Within BLYP, trigonal Cu6In3Al2GaO12 in P-31m, No. 162 is found to have a mixing energy relative to Cu2InGaO4 and Cu2InAlO4 in the P-3m1 structure of -0.692 meV atom⁻¹.